## hydroxylated (010) surface of β-Ga2O3 with OH densities of 5.8 nm⁻² (terminal) and 5.8 nm⁻² (bridging), surface Ga atom (bonded to 5 O, and to O of the adsorbate; 1.8 Å below the adsorbate-free surface's top heavy atom) beside the adsorbed product of the step O-GaEt2* + N2O → O-GaEt(OEt)* + N2 (earlier: GaEt3 binds at O-H and loses Et as C2H6), coverage 0.73 per nm²
r²SCAN ΔSCF on r²SCAN+rVV10 geometries results
remark: its lab check passed, but had no case like this; its calibration, in a metal, may not carry over; the product may have lower forms
binding energy Eb of the gallium 2p3/2 level with respect to the vacuum level of the surface without adsorbates (calibrated to one measured line): 1122.34 eV